Computed values

Task: estimate the r2SCAN result for AcLaO₂F₂ (space group #115).
Answer: volume 17 Å³/atom

Q: What does rev-vdW-DF2 give for Bi₂SeI (space group #166)?
A: The volume is 35 Å³/atom.

Q: What does PBE give for InAg₄La (space group #216)?
A: The volume is 22 Å³/atom.

Q: What does r2SCAN give for Li₂GeWO₆ (space group #5)?
A: The volume is 11 Å³/atom.